Calculations on a fluorine–fluorine defect pair (F_i–F_i) in InGaZnO4 (IGZO) (P2/m) (cation-ordered cell, M = 1 μB at charge -1, M = 0 μB at charge -2, metastable structure in charge state -2) with r2SCAN (remark: one charge is never the lowest (negative U); such energies were too low in their lab check) yield a vertical optical ionization energy, electron to the conduction band, initial charge state -2 of 1.42 eV and a vertical luminescence energy for valence-band hole capture, initial defect charge -2 of 0.37 eV.

With r2SCAN, we obtain for a barium–hydrogen defect pair (Ba_Hf–H_i) in monoclinic hafnia (P21/c) (net spin moment: 0 μB for charge +1, 1 μB for charge 0) (remark: one charge is never the lowest (negative U); the host also self-traps holes; such energies were too low in their lab check) a vertical photoionization energy for hole emission from charge state +1 of 4.22 eV.

With HSE06, we obtain for C on O's site in hexagonal La2O3 (P-3m1) (net spin 1 μB at charge +5 and 0 μB at charge +4, in a metastable form at charge +5) (remark: it has rearranged away from the named sites; one charge is never the lowest (negative U); an unsure charge correction; the host also self-traps holes; such energies were too low in their lab check) a vertical photoionization energy for hole emission from charge state +5 of 2.16 eV.

With HISS, we obtain for an aluminum–arsenic defect pair (Al_Si–As_Si) in α-quartz silicon dioxide (net spin moment: 0 μB for charge 0, 1 μB for charge -1) (remark: one charge is never the lowest (negative U); such values missed their lab check) a vertical optical ionization energy, electron to the conduction band, initial charge state -1 of 5.60 eV and a vertical luminescence energy for valence-band hole capture, initial defect charge -1 of 3.38 eV.

Calculations on cobalt at the indium position (Co_In) in bixbyite indium(III) oxide (on In bonded to 6 O at 2.18 Å on average, magnetization 3 μB per cell at charge +1 and 4 μB per cell at charge 0, not the lowest-energy form at charge +1) with HSE06 (remark: the host also self-traps holes; such energies were too low in their lab check) yield a vertical photoionization energy for hole emission from charge state +1 of 1.65 eV.

With HSE06, we obtain for ruthenium at the gallium position (Ru_Ga) in CuAu-I ordered In0.5Ga0.5As (P-4m2) (net spin moment: 0 μB for charge +1, 1 μB for charge 0) (remark: such energies were too low in their lab check) a vertical optical ionization energy, electron to the conduction band, initial charge state 0 of 0.37 eV and a vertical luminescence energy for valence-band hole capture, initial defect charge 0 of 0.26 eV.

With r2SCAN, we obtain for fluorine at the oxygen position (F_O) in wurtzite beryllia (total magnetic moment 1 μB for q = -2 and 0 μB for q = -3, metastable configuration at q = -2) (remark: it has rearranged away from the named sites; one charge is never the lowest (negative U); such energies were too low in their lab check) a vertical optical ionization energy, electron to the conduction band, initial charge state -3 of 3.22 eV and a vertical luminescence energy for valence-band hole capture, initial defect charge -3 of 5.34 eV.

Calculations on P on Ga's site in zinc-blende GaP (F-43m) (net spin 0 μB at charge 0 and 1 μB at charge -1) with HSE06 (remark: such energies were too low in their lab check) yield a vertical optical ionization energy, electron to the conduction band, initial charge state -1 of 0.58 eV and a vertical luminescence energy for valence-band hole capture, initial defect charge -1 of 1.68 eV.